At the DFT (r2SCAN) level, Rb2Sb4O11 (C2/m) shows a hull distance of 0.0 meV per atom, a cohesive energy of 4.21 eV atom⁻¹, a density of 5.15 g/cm³ and a formation energy E_f calculated with spin–orbit coupling (SOC) of -1.671 eV atom⁻¹.
According to DFT (r2SCAN), Sc2Ir2Zn (C2/c) has a real part of the dielectric constant at a wavelength of 633 nm of 4.5 and an ε2 at 633 nm of 21.
At the DFT (r2SCAN) level, Pd5Se4 (P21/c) shows a ρλ product along the least favorable axis of 30.2 ×10⁻¹⁶ Ω m².
At the DFT (r2SCAN) level, YbMnIrGe2 (I-4m2) shows a ρλ product along the least favorable axis of 29.7 ×10⁻¹⁶ Ω m² and a spin polarisation of the current of 22 %.
At the r²SCAN+SOC level, U2BaO7 (I41/amd) shows a valence-band spin splitting of 0.00 meV, a k-linear spin-splitting coefficient of the valence band of 0.00 eV Å, a spin-orbit-induced spin splitting in the conduction band of 0.00 meV and a spin-splitting parameter α of the conduction band of 0.00 eV Å.
At the DFT (r2SCAN) level, TiHf2Sc3N6 (C2/m) shows a DOS(EF) (with SOC) of 0.27 per eV per atom and a cohesive energy Ec including the spin-orbit interaction of 6.88 eV atom⁻¹.
At the r²SCAN+rVV10 shifted to the HSE06 gap level, C10H4F2 (P21/c) shows an index of refraction at 589 nm along a principal axis tilted 20° from a of 1.64, a n (E ∥ b, λ = 589 nm) of 2.08 and a n(589 nm) at 25° from c of 2.27.
According to r²SCAN+rVV10 shifted to the HSE06 gap, TaAg3F8 (C222) has a zero-frequency electronic refractive index of 1.63, an optical permittivity ε_opt of 2.65, a 589 nm refractive index of 1.65, a long-wavelength birefringence of 0.043, a birefringence value (Δn) at λ = 589 nm of 0.040 and a constringence of 32.
At the DFT (r2SCAN) level, YPd3Ga4 (P4/mmm) shows an interband ε2 at 3 eV of 8.6 and an interband ε2 at 5 eV of 4.8.
At the DFT (r2SCAN) level, Au3PdCa3 (C2/m) shows a Drude plasma energy ħΩ_p of 3.41 eV, a root-mean-square Fermi velocity of 5.84 ×10⁵ m/s, a product of resistivity and mean free path of 26.9 ×10⁻¹⁶ Ω m², a lowest plasma frequency ωp of 3.19 eV, a largest principal plasma frequency of 3.61 eV and a ρλ along the most favorable axis of 24.8 ×10⁻¹⁶ Ω m².
According to GW (G0W0@r²SCAN), ordered Mg0.5Zn0.5S (Pmc21) has a theoretical band gap of 4.50 eV.
At the hybrid DFT (HSE06) level, TaGaBa2O6 (Fm-3m) shows a theoretical band gap of 5.52 eV.